Formula & Symmetry & Case & Theory & Remark & Result \\
\hline
amorphous Ga-Zn oxide (Ga:Zn = 5:1) & - & O atom (bonded to 1 Ga and 2 Zn; 3.30 Å from the defect) at an O vacancy holding two H (charge +2; as one H on metal and a hydroxyl; the missing O was bonded to 2 Ga and 1 Zn; nearest metals Ga at 1.8 Å, Ga at 2.1 Å, Zn at 2.5 Å, Ga at 2.9 Å and Ga at 3.1 Å) & r²SCAN & not checked against measurements; a learned potential made the glass; without the cell's charged background, about 0.2 eV higher per unit of positive charge; with the core hole its sign may differ & initial-state oxygen 1s core-electron binding energy minus its mean value in the film without defects -0.36 eV; O 1s binding energy shift in the initial-state approximation, relative to the same atom without the defect 0.25 eV \\
CH$_{3}$ on PF$_{3}$-covered, Si-terminated CoSi$_{2}$(111) (PF$_{3}$ coverage 1.8 nm⁻²) & - & A = 1.12 nm² & rev-vdW-DF2 & - & net charge of the adsorbed species by Bader analysis -0.59 e; adsorbate-induced work function change -0.12 eV; highest harmonic wavenumber of the adsorbate 3054 cm⁻¹ \\
ScAl & Pm-3m & Bi on Al's site & r²SCAN & - & Bader charge on Bi -1.59 e; local magnetic moment on Bi 0 μB; trace of the relaxation volume tensor 12.8 Å^3; shortest Bi-Sc interatomic distance 2.98 Å; shortest Bi-Al interatomic distance 3.45 Å \\
AlAs & F-43m & Si on Al's site at the As core of the 30° Shockley partial, Burgers vector 1/6⟨112⟩, line along ⟨110⟩, glide plane (111), core structure: glide set, with its core atoms paired along the line, one defect per 16.1 Å of line & HSE06 on r2SCAN geometries & not checked against measurements & stable q (core site, E$_{F}$ − E$_{V}$ = E$_{g}$/2) 1 e; lowest-formation-energy charge state in the bulk crystal, E$_{F}$ at midgap 1 e \\
reaction Rh(hfac)(CO)2* → Rh(CF3C(O)CC(CF3)O)(CO)2* + H* on Rh(111) precovered with 0.6 hfac per nm² & - & 1.57 nm² cell, hfac: hexafluoroacetylacetonate & RPBE//rev-vdW-DF2 & - & forward activation barrier from the adsorbed reactant 1.13 eV; energy of the activated complex relative to the reactant in the gas phase 1.18 eV; transition-state energy relative to that on the clean surface, both referenced to the gas phase 0.31 eV \\
Al3Nb & I4/mmm & interstitial N next to a vacancy of Al, vacancy on the 4d Al site, D022 structure & r²SCAN & - & relaxation volume in a 256-site supercell 3.8 Å^3; distance from the point-defect atom to the closest aluminum atom 1.91 Å; offset of the N atom from the centre of the vacant lattice site 2.27 Å; QTAIM charge of the N defect atom -2.35 e \\
amorphous In-Ga-Zn-O (In:Ga:Zn = 1:2:1) & - & Ga atom (bonded to 4 O; 2.92 Å from the defect) at interstitial H (charge +1; as a hydroxyl; nearest metals Zn at 2.3 Å, In at 2.4 Å, Ga at 2.6 Å, In at 2.6 Å and Ga at 2.8 Å) & HSE06 on r2SCAN geometries & such values missed their lab check; a learned potential made the glass & ⁷¹Ga quadrupole coupling constant (C_Q) 15.0 MHz \\
subsurface interstitial N under the Mo/Si-terminated tetragonal MoSi$_{2}$(110) surface & - & nitrogen overlayer of 5.6 atoms/nm² (3 per cell), most loosely bound atom at its most stable interstitial site 2.15–4.3 Å deep, others left adsorbed & rev-vdW-DF2 & - & height of the nitrogen atom over the uppermost atoms of the pristine surface -2.71 Å; nearest N–Si separation 1.78 Å; nearest N–Mo separation 2.00 Å; minimum separation between this N and the remaining N adatoms 4.37 Å; N Bader charge -1.91 e \\
NbSi2 & P6222 & H migration by the interstitial mechanism, no tunneling, in the fastest direction, along [001], under 1 bar of H2, as if the solution stayed dilute and no compound formed & r2SCAN+rVV10 + harmonic transition-state theory on rescaled r2SCAN geometries and vibrations & not checked against measurements & log10 permeability in atoms/(m·s) at 100 °C 2.2; log10 permeability in atoms/(m·s) at 400 °C 9.9; log10 permeability in atoms/(m·s) at 800 °C 13.6 \\
[Ba(H$_{2}$O)$_{9}$]²⁺ + C$_{2}$H$_{4}$NO$_{2}$⁻ = [Ba(C$_{2}$H$_{4}$NO$_{2}$)(H$_{2}$O)$_{8}$]⁺ + H$_{2}$O (aqueous) & - & ligand, in any protonation state: glycinate & r2SCAN-D4/SMD//B3LYP-D4 with 12 explicit outer waters & the same calculation in ωB97M-V/SMD missed its lab check; the method's mean absolute error on like measurements is 2.9 log units & log10 of the association constant at 25 °C 2.4 \\
2H-AlN & - & Hf$_{Al}$–Zn$_{Al}$ center, charge +1, spin 1/2, about Cs symmetry, nucleus: N with 3 Al at 1.85 to 1.88 Å and 1 Zn at 1.96 Å, 3.31 Å from the atom with the most spin, mean of 2 alike & DD-PBE0 on HSE06 geometries & - & isotropic hyperfine parameter A$_{iso}$ of ¹⁴N 2.31 MHz; ¹⁴N anisotropic hyperfine constant b (A∥ = a + 2b) 3.14 MHz; ¹⁴N nuclear quadrupole coupling constant 1.08 MHz; ∫(ρ↑ − ρ↓) dV over the atom's Voronoi cell 0.058 electrons \\
aqueous oxidation of the Si-B bond of SiH2(OH)-BH3⁻ (a cluster model of boron-doped silicon) by H2O2 with F⁻ & - & +3 explicit H2O, [preassociated etchant] = 1 M, one-step oxidation & LC-ωPBE-D3(BJ)/SMD//B3LYP-D4 & this method missed its lab check; continuum solvation is poor at so high a charge & Gibbs free energy barrier at 25 °C (largest rise from the reactants or any preceding minimum) 151.7 kJ/mol; base-10 logarithm of the per-bond Eyring rate in s⁻¹ at 25 °C and a pre-associated etchant concentration of 1 mol L⁻¹ -13.8 \\
gaseous Cu(MeCp)2⁺ & - & triplet, cation of: bis(methylcyclopentadienyl)copper & B2GP-PLYP-D3(BJ)//ωB97X-D3(BJ) & a ground state's spin is unsure & E(singlet) − E(triplet) -0.20 eV \\
In-Ga-O in the amorphous phase (In:Ga at. ratio 1:1) & - & In atom (bonded to 5 O; 3.78 Å from the defect) at an O vacancy holding one H (charge +1; as H on metal; the missing O was bonded to 3 Ga; nearest metals Ga at 1.7 Å, Ga at 2.0 Å, Ga at 2.3 Å, Ga at 3.3 Å and In at 3.5 Å) & HSE06 on r2SCAN geometries & such values missed their lab check, which had only other elements; a learned potential made the glass & nuclear quadrupole interaction constant C_Q(¹¹⁵In) -169 MHz \\
a Si dangling bond (backed by three O) near the interface of SiO2 on Si(001) (model 3) & - & 3.6 Å into the amorphous SiO2 from interface 2, total charge 0, reaction: Si-H + HCl → Si-Cl + H2 & r²SCAN & one path at one site in one model; only H's modes are counted; not checked against measurements & ZPE(TS) − ZPE(initial state), H isotope -0.077 eV; ZPE correction to E$_{a}$,fwd with D in place of H -0.054 eV; zero-point correction to the reverse barrier with hydrogen -0.012 eV; zero-point contribution to the barrier of the back reaction with deuterium -0.009 eV; ΔE$_{ZPE}$ (reaction, H) -0.064 eV; ΔE$_{ZPE}$ (reaction, D) -0.046 eV \\
a 6-atom Au cluster on β-Si3N4(10-10) with 4.5 NH2 and 4.5 NH per nm² & - & unreacted with the surface & rev-vdW-DF2 & the same calculation in r2SCAN+rVV10 missed its lab check & energy difference between heaped or upright and flat-lying structures (former minus latter) 0.17 eV \\